DFT results

DFT-r2SCAN gives a Ga atom (neighbours O at 1.84, 1.86, 1.87 and 1.97 Å; nearest metal Zn at 2.90 Å; 1.86 Å from the defect) at an O vacancy (charge +1; the missing O was bonded to 2 In, 1 Ga and 1 Zn; nearest metals Ga at 1.9 Å, Zn at 2.0 Å, In at 2.2 Å, In at 2.3 Å and In at 3.7 Å) in InGaZnO4 quenched into the amorphous state at 270 K ps⁻¹ (remark: a learned potential made the glass; it may ionize in a larger cell; this form is never the stable one in HSE06) a net s spin on the atom (in its PAW sphere) of 0.012 electrons, a net p spin on the atom (in its PAW sphere) of 0.010 electrons and a net d spin on the atom (in its PAW sphere) of 0.004 electrons.